Computed values

## Pb₂AlNbO₆ [Fm3̄m], at the lattice parameters of Ba₂AlNbO₆
HSE06 results
calculated bandgap energy: 3.7 eV